Crystal & Symmetry & Method & Largest site-resolved magnetic moment [μB] & Saturation magnetic polarisation Js [T] & Unsigned degree of spin polarisation at EF [%] & FM stabilisation energy against the most favourable competing order [meV per magnetic atom] \\
\hline
UCoNi & Imma & r2SCAN & 1.46 & 0.00 & 0.00 & -4 \\
LiCo2Ge & No. 225 & r2SCAN & 0.60 & 0.00 & 0.00 & -6 \\